Computed values

According to r2SCAN on HSE06 geometries, a substitutional cobalt impurity at the lanthanum site (Co$_{La}$) in hexagonal La$_{2}$O$_{3}$ (charge -1, spin 3/2, about C3v symmetry, nucleus: Co with 4 O at 2.00 to 2.08 Å, part of the defect and with the most spin) (remark: not checked against measurements) has a ⁵⁹Co NQCC of -105 MHz.